r2SCAN+rVV10 run on In11P8Te4 (space group P-42m) (remark: with most of the surface rearranged) finished: mean specific surface energy of the Wulff polyhedron = 0.50 J/m², relative area of the most exposed facet family in the Wulff construction = 44 %, flatness of the equilibrium crystal habit = 1.84, elongation of the Wulff shape = 1, equilibrium morphology sphericity = 0.85, formation energy of a 5 nm nanoparticle = -0.211 eV atom⁻¹